Calculated properties

Compound	Case	Method	Remark	I–Ti bond length to the surface [Å]	Height above the topmost non-hydrogen atom of the adsorbate-free surface [Å]
bare, unpassivated (001) surface of the C54 polymorph of TiSi₂	I atom (bonded to Ti of the surface; one of 4 alike) of reacted SiI4 (split into Si (on Si and Ti) and 4 × I (on Ti)), surface coverage 0.64 nm⁻²	r2SCAN+rVV10	the thin slab distorts; the surface is metastable, as it has a lower form; other products may be lower	2.63	2.7